Si(100)-(2×1), with one H on each dimer atom, reaction Si-H* + SiH3Me → Si-SiH2Me* + H2 (ligand exchange on a hydrogen-ended surface), 1.18 nm² cell; r2SCAN+rVV10; hydrogen-hydrogen distance at the transition state for the bond the reaction forms: 1.14 Å; silicon-silicon distance at the transition state for the bond the reaction forms: 2.65 Å; transition-state Si-H bond length, shorter of the two bonds broken: 1.70 Å; transition-state Si-H bond length, longer of the two bonds broken: 1.87 Å; transition-state ν_imag (lower bound): 1329 1/cm